Simulation summary

RuW2N3 (ruthenium tungsten nitride) in R32, No. 155; PBEsol; calculated band gap: 0.00 eV
CaO2 in C2/c, +3% uniaxial strain along [010]; DD-RSH-CAM; calculated band gap: 7.93 eV